DFT results

With r2SCAN+rVV10, we obtain for the reaction Si-C + NH3 → Si-NH2 + H-C of one molecule with one Si-C bond in amorphous SiCN:H with a hydrogen content of 21 at.% (simulation cell Si46N32C26H28) (at one 1.91 Å bond picked for a low product, with the attacked Si bonded to 2 N and 2 C, and the leaving C to 1 H and 3 Si at angles of 84°, 114° and 122° to the bond, before the molecule comes) (remark: the glass is a bond-switching model) a net Bader charge of the silicon atom under attack of 2.94 e and a net atomic charge of the leaving C from Bader analysis of -2.09 e. With r2SCAN+rVV10, we obtain for the reaction Si-N + H2O → Si-OH + H-N of one molecule with one Si-N bond in hydrogenated amorphous silicon carbonitride (SiCN:H) with 39% H (modelled as Si36N22C28H54) (at one 1.77 Å bond picked as typical, with the attacked Si bonded to 1 N and 3 C, and the leaving N to 3 Si at angles of 113° and 119° to the bond, at the transition state) (remark: the glass is a bond-switching model) a net Bader charge of the silicon atom under attack of 2.79 e, a net atomic charge of the leaving N from Bader analysis of -2.16 e, a Bader charge q of the O from the incoming molecule of -1.36 e and a partial charge (Bader) on the transferred H of 0.57 e. With r2SCAN+rVV10, we obtain for the reaction Si-C + HF → Si-F + H-C of one molecule with one Si-C bond in amorphous SiOCN with 11 at.% H (Si40O40N18C10H14 model) (at one 1.84 Å bond picked for a low transition state, with the attacked Si bonded to 2 O, 1 N and 1 C, and the leaving C to 4 Si at angles of 96°, 103° and 119° to the bond, in the product) (remark: the glass is a bond-switching model) a net Bader charge of the silicon atom under attack of 3.22 e, a net atomic charge of the leaving C from Bader analysis of -2.15 e, a Bader charge q of the F from the incoming molecule of -0.86 e and a partial charge (Bader) on the transferred H of 0.03 e. Calculations on the reaction Si-O + HCl → Si-Cl + H-O of one molecule with one Si-O bond in amorphous SiO2 (at one 1.63 Å bond picked for a low product, with the attacked Si bonded to 4 O, and the leaving O to 2 Si at an angle of 143° to the bond, with the molecule beside it, before it reacts) with r2SCAN+rVV10 (remark: a learned potential made the glass) yield a net Bader charge of the silicon atom under attack of 3.27 e, a net atomic charge of the leaving O from Bader analysis of -1.63 e, a Bader charge q of the Cl from the incoming molecule of -0.34 e and a partial charge (Bader) on the transferred H of 0.34 e. With r2SCAN+rVV10, we obtain for the reaction Si-O + H2O → Si-OH + H-O of one molecule with one Si-O bond in F-doped silicon oxide (SiOF) with 7 at.% F (amorphous Si36F8O68 model) (at one 1.62 Å bond picked for a low transition state, with the attacked Si bonded to 1 F and 3 O, and the leaving O to 2 Si at an angle of 135° to the bond, with the molecule beside it, before it reacts) (remark: the glass is a bond-switching model) a net Bader charge of the silicon atom under attack of 3.28 e, a net atomic charge of the leaving O from Bader analysis of -1.63 e, a Bader charge q of the O from the incoming molecule of -1.24 e and a partial charge (Bader) on the transferred H of 0.63 e. With r2SCAN+rVV10, we obtain for the reaction Si-OH + HF → Si-F + H2O of one molecule with one Si-OH bond in amorphous SiO2 containing one OH for every six silicon atoms (simulated as Si36O75H6) (at one 1.61 Å bond picked as typical, with the attacked Si bonded to 4 O, and the leaving O to 1 H and 1 Si at an angle of 124° to the bond, with the molecule beside it, before it reacts) (remark: the glass is a bond-switching model) a net Bader charge of the silicon atom under attack of 3.27 e, a net atomic charge of the leaving O from Bader analysis of -1.48 e, a Bader charge q of the F from the incoming molecule of -0.82 e and a partial charge (Bader) on the transferred H of 0.77 e. With r2SCAN+rVV10, we obtain for the reaction Si-O + HCl → Si-Cl + H-O of one molecule with one Si-O bond in P2O5-SiO2 glass with an atomic ratio Si:P of 8:1 (model composition Si32P4O74) (initial structure without the molecule, one site selected for a low TS, d(Si–O) = 1.63 Å, ∠Si–O–Si = 137°, neighbors: 4 O (attacked Si), 2 Si (leaving O)) (remark: the glass is a bond-switching model) a net Bader charge of the silicon atom under attack of 3.27 e and a net atomic charge of the leaving O from Bader analysis of -1.63 e. With r2SCAN+rVV10, we obtain for the reaction Si-H + CH3OH → Si-OCH3 + H2 of one molecule with one Si-H bond in hydrogenated amorphous silicon nitride (SiN:H) with 20% H (modelled as Si44N62H26) (at one 1.48 Å bond picked for a low transition state, with the attacked Si bonded to 1 H and 3 N, and the leaving H to 1 Si, with the molecule beside it, before it reacts) (remark: the glass is a bond-switching model) a net Bader charge of the silicon atom under attack of 2.96 e, a net atomic charge of the leaving H from Bader analysis of -0.66 e, a Bader charge q of the O from the incoming molecule of -1.18 e and a partial charge (Bader) on the transferred H of 0.61 e. Calculations on the reaction Si-O + NH3 → Si-NH2 + H-O of one molecule with one Si-O bond in H-free a-SiO_xC_y with 9 at.% C (cell composition Si42C10O64) (in the transition state, for a 1.66 Å bond chosen as representative, where the Si under attack is bound to 3 O and 1 C and the departing O to 2 Si at 129° to the bond) with r2SCAN+rVV10 (remark: the glass is a bond-switching model) yield a net Bader charge of the silicon atom under attack of 3.10 e, a net atomic charge of the leaving O from Bader analysis of -1.53 e, a Bader charge q of the N from the incoming molecule of -1.59 e and a partial charge (Bader) on the transferred H of 0.58 e. Calculations on the reaction Si-CH3 + NH3 → Si-NH2 + CH4 of one molecule with one Si-CH3 bond in porous organosilica glass (SiCOH) with Me/Si = 2/3 (simulation cell: Si27C18O45H54) (in the reacted structure, from one site chosen for its low-lying saddle point, scissile bond 1.84 Å, target Si with a first shell of 3 O and 1 C, leaving C with 3 H and 1 Si at 109°, 112° and 112° to the scissile bond) with r2SCAN+rVV10 (remark: the glass is a bond-switching model) yield a net Bader charge of the silicon atom under attack of 3.23 e and a Bader charge q of the N from the incoming molecule of -1.64 e. Calculations on the reaction Si-CH3 + HCl → Si-Cl + CH4 of one molecule with one Si-CH3 bond in a-SiC:H with 42 at.% H (modeled as Si40C44H60) (at one 1.89 Å bond picked as typical, with the attacked Si bonded to 4 C, and the leaving C to 3 H and 1 Si at angles of 111°, 111° and 112° to the bond, at the transition state) with r2SCAN+rVV10 (remark: the glass is a bond-switching model) yield a net Bader charge of the silicon atom under attack of 2.67 e, a net atomic charge of the leaving C from Bader analysis of -0.56 e, a Bader charge q of the Cl from the incoming molecule of -0.68 e and a partial charge (Bader) on the transferred H of 0.26 e. With r2SCAN+rVV10, we obtain for the reaction Si-O + NH3 → Si-NH2 + H-O of one molecule with one Si-O bond in amorphous Si2N2O (at one 1.63 Å bond picked for a low transition state, with the attacked Si bonded to 3 O and 1 N, and the leaving O to 2 Si at an angle of 120° to the bond, with the molecule beside it, before it reacts) (remark: a learned potential made the glass) a net Bader charge of the silicon atom under attack of 3.20 e, a net atomic charge of the leaving O from Bader analysis of -1.64 e, a Bader charge q of the N from the incoming molecule of -1.41 e and a partial charge (Bader) on the transferred H of 0.49 e. With r2SCAN+rVV10, we obtain for the reaction Si-CH3 + HF → Si-F + CH4 of one molecule with one Si-CH3 bond in Si22C22O33H66 model of organosilicate glass (SiCOH) with a methyl-to-silicon ratio of 1 (TS structure, single representative site, starting from Si-C length 1.84 Å, attacked Si coordination 3 O + 1 C, leaving C coordination 3 H + 1 Si, angles at C of 110, 111 and 112 deg to the bond) (remark: the glass is a bond-switching model) a net Bader charge of the silicon atom under attack of 3.21 e, a net atomic charge of the leaving C from Bader analysis of -0.69 e, a Bader charge q of the F from the incoming molecule of -0.80 e and a partial charge (Bader) on the transferred H of 0.46 e. With r2SCAN+rVV10, we obtain for the reaction Si-CH3 + HF → Si-F + CH4 of one molecule with one Si-CH3 bond in low-k organosilicate glass (SiCOH) with a 1:3 CH3:Si ratio (Si30C10O55H30 supercell) (one representative 1.83 Å Si–C bond, first shell of attacked Si: 3 O + 1 C, of leaving C: 3 H + 1 Si at 110°, 110° and 112° from the bond, values for the reacted structure) (remark: the glass is a bond-switching model) a net Bader charge of the silicon atom under attack of 3.29 e and a Bader charge q of the F from the incoming molecule of -0.84 e. Calculations on the reaction Si-O + H2O → Si-OH + H-O of one molecule with one Si-O bond in Si28B6P4O75 glass (a borophosphosilicate with Si, B and P in the atomic proportions 14:3:2) (at one 1.65 Å bond picked for a low product, with the attacked Si bonded to 4 O, and the leaving O to 1 P and 1 Si at an angle of 137° to the bond, at the transition state) with r2SCAN+rVV10 (remark: the glass is a bond-switching model) yield a net Bader charge of the silicon atom under attack of 3.27 e, a net atomic charge of the leaving O from Bader analysis of -1.52 e, a Bader charge q of the O from the incoming molecule of -1.42 e and a partial charge (Bader) on the transferred H of 0.68 e. With r2SCAN+rVV10, we obtain for the reaction Si-N + H2O → Si-OH + H-N of one molecule with one Si-N bond in amorphous silicon nitride with excess silicon and 13 at.% incorporated H (SiN:H, simulated as Si52N56H16) (at one 1.73 Å bond picked as typical, with the attacked Si bonded to 1 H, 2 N and 1 Si, and the leaving N to 3 Si at angles of 108° and 127° to the bond, before the molecule comes) (remark: the glass is a bond-switching model) a net Bader charge of the silicon atom under attack of 1.97 e and a net atomic charge of the leaving N from Bader analysis of -2.33 e.